Calculations on a 2D sheet of InGaSe3 in R3m (1L) with PBE+D3(BJ) yield a computed minimum vertical band gap of 0.491 eV.
With PET-MAD-S 1.6 (machine-learned potential), we obtain for the (110) facet of ScInN2 in P4/mmm (6.8-Å-thick slab) a surface energy γ of 1.14 J m-2.
With MACE-MPA-0 (machine-learned potential), we obtain for the (100) facet of orthorhombic nickel monogermanide in Pnma (8.1-Å-thick slab) a surface energy γ of 1.57 J m-2.
Calculations on neutral V_{O} (site 5 of 6) in Hf3ZrO8 in Amm2 (24-atom supercell) with DFT-PBE yield a max. displacement of host atoms of 0.087 Å.
Calculations on the (100) facet of NbMoSi4 in Cmmm (6.9-Å-thick slab) with PET-MAD-S 1.6 (machine-learned potential) yield a surface energy γ of 2.14 J m-2.
With GFN1-xTB (tight binding), we obtain for In2AsP in P-4m2 a volume of 27.3 A^3/atom.
With AM05, we obtain for the (11-20) facet of Ca2SbBr in P-6m2 (5.3-Å-thick slab) a surface energy γ of 0.31 J m-2.
Calculations on Nb_{Zr} in HfZrN in Pmn2_1 (sublattice concentration 1/8) with r²SCAN+SOC yield an electronic density of states near the Fermi level (within about 0.4 eV) of 0.400 states/eV per atom.
With PET-OMat-S (machine-learned potential), we obtain for the (010) facet of CoPtCu5 in Cm (5.2-Å-thick slab) a surface energy γ of 1.74 J m-2.
With DFT-PBE, we obtain for the (010) surface of M-type LuTaO4 in C2/c (5.4 Å film) an electron affinity χ of 3.06 eV.
With rev-vdW-DF2, we obtain for the (001) surface of δ′-Ti2N in I41/amd (6.6 Å film) an electronic density of states near the Fermi level (within about 0.2 eV) of 0.668 states/eV per atom.
Calculations on ZrTiNbN3 in Imm2 with DFT-PBEsol (remark: doubtful: it includes the strain energy of another functional's geometry) yield a ΔH_f of -1.65 eV atom⁻¹.
Calculations on the (100) surface of BaCu2PAs in I4mm (6.1 Å film) with WC (remark: doubtful) yield an electronic density of states near the Fermi level (within about 0.2 eV) of 0.627 states/eV per atom.
Calculations on the (001) facet of W3Mo2 in C2/m (14.9-Å-thick slab) with PW91 (remark: doubtful: it includes the strain energy of another functional's geometry) yield a surface energy γ of 3.25 J m-2.
With optB88-vdW, we obtain for As substituting for Ge (site 4 of 4) in SnGeSi in P3m1 (8.33% As) (remark: doubtful) a total magnetization of the cell of 0.250 μB and a maximum local spin moment of 0.022 μB.
With DFT (LDA), we obtain for the (110) facet of double perovskite Cs2AgInF6 (12.7-Å-thick slab) an ionization potential of 6.30 eV.